Calculated properties

Task: estimate the PET-MAD-S 1.6 (machine-learned potential) result for Cd8Ge (space group I4/mmm, #139) (remark: without LO-TO splitting).
Answer: highest zone-center phonon 114 cm⁻¹

Q: What does SCAN+rVV10 give for CaY2ZrO6 (space group R3, #146)?
A: The electron effective mass is 0.69 electron masses.

Q: What does DFT-PBEsol give for ZrCu6Al (space group P4/mmm) (on the lattice of ZrPt6Al)?
A: The bulk modulus is 66 GPa.

Q: What does PET-MAD-S 1.6 (machine-learned potential) give for Pt4Ag2InGa (space group P4/mmm) (+2% biaxial strain in the (001) plane)?
A: The volume is 16.4 Å³ per atom.

Task: estimate the LDA (VWN) result for GaB3N2Sb2 (space group Pm, #6).
Answer: density of states within about 0.2 eV of the Fermi level 0.262 states/eV per atom

Task: estimate the PBEsol+DMFT result for CoPd5 (space group R32).
Answer: largest lasting moment of a d shell in the paramagnet 1.925 μB and largest instantaneous moment of a d shell 2.047 μB

Q: What does DFT (LDA) give for L12 TiPd3 (space group Pm-3m) (-3.6% uniaxial strain along [111])?
A: The computed band gap is 0.00 eV.

Task: estimate the PET-OMat-S (machine-learned potential) result for Ti2CrRh (space group P4/mmm, #123).
Answer: formation energy -0.46 eV per atom

Task: estimate the hybrid DFT (HSE06) result for Rb2MnCl6 (space group Fm-3m, #225) (two-up, two-down spin sequence).
Answer: magnetic moment 0.00 μB per atom

Q: What does DFT (r2SCAN) give for CdBe4S3Te2 (space group Imm2)?
A: The computed smallest direct gap is 1.747 eV.

Q: What does DFT-PBEsol give for NbPd2Al (space group P63/mmc, #194)?
A: The density of states within about 0.2 eV of the Fermi level is 0.660 states/eV per atom.

Q: What does DFT-PBEsol give for ZrMoSiC3 (space group P3m1, #156)?
A: The computed band gap is 0.00 eV.

Q: What does DFT (r2SCAN) give for Hf2Nb2Si3 (space group C2/m, #12)?
A: The mean distance from the Si site to its 6 nearest neighbours is 2.554 Å.

Q: What does rev-vdW-DF2 give for Hf3PtS7Se (space group P3m1)?
A: The computed band gap is 0.44 eV.

Task: estimate the r2SCAN-L result for CsRbNbCl4Br2 (space group I-4m2, #119) (uniaxial strain ∥ [001]: +1.5%).
Answer: computed band gap 0.00 eV

Q: What does rev-vdW-DF2 give for NbCl5 (space group P63/mmc, #194)?
A: The formation energy is -1.41 eV per atom.
Measurements on NbCl5 (monoclinic, C2/m) find a formation enthalpy of -797 kJ/mol (298 K).

Q: What does rev-vdW-DF2 give for SnGeSSe3 (space group P21/m)?
A: The formation energy is -0.27 eV per atom.

Q: What does hybrid DFT (HSE06) give for CdTiN2 (space group P3m1)?
A: The electron effective mass is 0.32 electron masses.

Task: estimate the DFT-PBEsol result for MgAu5Hg2 (space group I4/mmm, #139).
Answer: density of states within about 0.2 eV of the Fermi level 0.310 states/eV per atom

Task: estimate the rVV10 result for ordered TiS1.5Te0.5 (space group P3m1, #156) (6 GPa).
Answer: density of states within about 0.2 eV of the Fermi level 0.382 states/eV per atom

Q: What does DFT-PBEsol give for SrAg2Te2 (space group I4/mmm) (remark: doubtful)?
A: The static dielectric constant is 25.4.

Task: estimate the DFT-PBEsol result for SrCa3Pt2Pd (space group R3m) (R3m order with 25% unlike pairs).
Answer: volume 24.2 Å³ per atom

Task: estimate the hybrid DFT (HSE06) result for scheelite ZrGeO4 ((001)-plane biaxial strain: -1.5%).
Answer: computed smallest direct gap 6.253 eV, energy relative to the unstrained cell 7.610 meV/atom and mean in-plane stress, positive in tension -7.679 GPa

Task: estimate the PET-MAD-S 1.6 (machine-learned potential) result for ordered Ba0.5Sr0.5ScF5 (space group C2, #5) (remark: without LO-TO splitting).
Answer: highest zone-center phonon 554 cm⁻¹

Task: estimate the DFT (r2SCAN) result for Ba3GeO5 (space group P-43m, #215).
Answer: Poisson's ratio (Hill average) 0.351, longitudinal speed of sound in a polycrystal 4.534 km/s, transverse speed of sound in a polycrystal 2.170 km/s and elastic Debye temperature 271.3 K

Task: estimate the DFT (r2SCAN) result for Na2LiCu3Ge6 (space group R32, #155).
Answer: volume 21.2 Å³ per atom

Q: What does hybrid DFT (HSE06) give for Yb2O2S (space group P-3m1, #164) (3 GPa) (remark: 4f levels left out)?
A: The computed band gap is 4.23 eV.

Q: What does DFT (r2SCAN) give for Rb2GeClBr5 (space group I4mm, #107)?
A: The volume is 31.9 Å³ per atom.

Task: estimate the BLYP+D3(BJ) result for C6H2Br2N2O (space group P212121, #19) (4 GPa).
Answer: hole mass (harmonic mean over directions) 4.180 m_e

Task: estimate the PET-OMat-S (machine-learned potential) result for YAlSi2 (space group P-3m1, #164).
Answer: lowest optical phonon at the zone centre (negative if imaginary) 93.63 cm⁻¹

Task: estimate the DFT (r2SCAN) result for La3Ni4Ga2 (space group C2/m, #12) ((100)-plane biaxial strain: +1.6%).
Answer: lattice constant a 10.05 Å, lattice constant b 4.285 Å, lattice constant c 8.341 Å, density 7.405 g/cm³, mean distance to the nearest neighbour 2.615 Å and shortest distance from Ni to its first shell of neighbours 2.446 Å

Q: What does DFT (r2SCAN) give for CdSiP2 (space group I-42d, #122) ((001)-plane biaxial strain: +0.75%)?
A: The hole mass (harmonic mean over directions) is 0.290 m_e, the energy relative to the unstrained cell is 0.760 meV/atom and the mean in-plane stress, positive in tension is 0.758 GPa.
In the lab, unstrained CdSiP2 (chalcopyrite, I-42d) shows a hole mass of 0.7 m_e.